PBEsol run on Sn3NbN (Pm-3m) finished: formation energy = 0.57 eV per atom